Calculated properties

Within RPBE//rev-vdW-DF2, Ru(Me-amd)2(CO)2 adsorbed on Ru(0001) precovered with 5.7 NH per nm² (1.59 nm² cell, Me-amd: N,N'-dimethylacetamidinate) (remark: the same calculation in rev-vdW-DF2 missed its lab check on clean surfaces) is found to have an energy of adsorption (negative = exothermic) of 0.94 eV and a ΔΔE_ads vs. clean surface (positive = weaker binding) of 1.72 eV.
An O atom (bonded to 3 In and 1 Zn; 3.16 Å from the defect) at an O vacancy holding one H (charge -1; as H on metal; the missing O was bonded to 2 In and 1 Zn; nearest metals In at 1.4 Å, In at 2.0 Å, Zn at 3.1 Å, Zn at 3.2 Å and In at 3.7 Å) in amorphous In-Zn mixed oxide with a molar In-to-Zn ratio of 2:1 was studied in LAK on r2SCAN geometries (remark: such values missed their lab check; a learned potential made the glass; metals trap two of the electrons, and in HSE06 such forms are almost never as stable as charge +1; includes a lasting rearrangement of the glass), where its ¹⁷O QCC (C_Q) equals 2.19 MHz.